DFT results

With r2SCAN, we obtain for CaMg₄Ag₂Ge₂ (space group P4/mmm) a V/N of 20 Å^3/atom.
Calculations on B1 magnesium selenide with r2SCAN+rVV10 yield a V/N of 20 Å^3/atom.